Calculated properties

gaseous InH3(CO)⁻, doublet, anion of: carbonyltrihydridoindium / ωB97X-D3(BJ) / In-H distance (center to ligand): 1.769 Å / In-C distance: 2.336 Å / smallest C-In-H angle: 104 degrees / largest C-In-H angle: 109 degrees / H-In-H angle: 113 degrees
gaseous InH3(PMe3) / PBE0-D3(BJ) / In-H distance (centre to ligand): 1.740 Å / In-P distance (centre to ligand): 2.665 Å / intrinsic atomic orbital charge on the central In: 0.20 e / Bader charge on the central In: 1.02 e
gaseous InH(NMe3), name: hydrido(trimethylamine)indium / ωB97X-D3(BJ) / In-H distance (center to ligand): 1.855 Å / In-N distance: 2.536 Å / H-In-N angle: 82 degrees
gaseous InH2F / PBE0-D3(BJ) / In-H distance (centre to ligand): 1.703 Å / In-F distance (centre to ligand): 1.962 Å / intrinsic atomic orbital charge on the central In: 0.98 e / Bader charge on the central In: 1.38 e
gaseous InH2Cl⁻, doublet, anion of: chlorodihydridoindium / ωB97X-D3(BJ) / In-H distance (center to ligand): 1.779 Å / In-Cl distance: 2.496 Å / smallest Cl-In-H angle: 104 degrees / largest Cl-In-H angle: 105 degrees / H-In-H angle: 114 degrees
gaseous InHEt2⁺, doublet, cation of: diethylhydridoindium / ωB97X-D3(BJ) / In-H distance (center to ligand): 1.681 Å / shortest In-C distance (center to ligand): 2.106 Å / longest In-C distance (center to ligand): 2.501 Å / C-In-C angle: 102 degrees / smallest C-In-H angle: 96 degrees / largest C-In-H angle: 161 degrees
gaseous InHF2, name: difluorohydridoindium / ωB97X-D3(BJ) / In-H distance: 1.677 Å / In-F distance (center to ligand): 1.938 Å / F-In-F angle: 107 degrees / F-In-H angle: 126 degrees
gaseous InHBr⁻, singlet, anion of: bromohydridoindium / ωB97X-D3(BJ) / In-H distance: 1.878 Å / In-Br distance: 2.716 Å / Br-In-H angle: 93 degrees
gaseous InHBr2⁺, doublet, cation of: dibromohydridoindium / ωB97X-D3(BJ) / In-H distance: 1.659 Å / In-Br distance (center to ligand): 2.488 Å / Br-In-Br angle: 72 degrees / Br-In-H angle: 144 degrees
gaseous InH2(NH2)⁻, doublet, anion of: amidodihydridoindium / ωB97X-D3(BJ) / In-H distance (center to ligand): 1.789 Å / In-N distance: 2.144 Å / H-In-H angle: 113 degrees / H-In-N angle: 107 degrees
gaseous InHI2, name: hydridodiiodoindium / ωB97X-D3(BJ) / In-H distance: 1.699 Å / In-I distance (center to ligand): 2.607 Å / H-In-I angle: 123 degrees / I-In-I angle: 115 degrees
ligand-exchange pathway from InF3 + BH3 to InHF2 + BH2F in the gas phase / ωB97X-D3(BJ) / In-H distance (new bond in the first product): 1.68 Å / In-H Mayer bond order (new bond in the first product): 0.96 / Hirshfeld charge on the In in the first product: 0.80 e / B-F distance (new bond in the second product): 1.32 Å / B-F Mayer bond order (new bond in the second product): 1.21 / Hirshfeld charge on the B in the second product: 0.26 e
gaseous InHEt⁻, singlet, anion of: ethylhydridoindium / ωB97X-D3(BJ) / In-H distance (center to ligand): 1.892 Å / In-C distance (center to ligand): 2.283 Å / C-In-H angle: 93 degrees
gaseous InHF2⁻, doublet, anion of: difluorohydridoindium / ωB97X-D3(BJ) / In-H distance: 1.792 Å / In-F distance (center to ligand): 2.043 Å / F-In-F angle: 103 degrees / F-In-H angle: 107 degrees
gaseous InH2Et, name: ethyldihydridoindium / ωB97X-D3(BJ) / In-H distance (center to ligand): 1.727 Å / In-C distance (center to ligand): 2.152 Å / smallest C-In-H angle: 119 degrees / largest C-In-H angle: 121 degrees / H-In-H angle: 119 degrees
gaseous InHMe2 / PBE0-D3(BJ) / In-H distance (centre to ligand): 1.738 Å / In-C distance (centre to ligand): 2.158 Å / intrinsic atomic orbital charge on the central In: 0.86 e / Bader charge on the central In: 1.19 e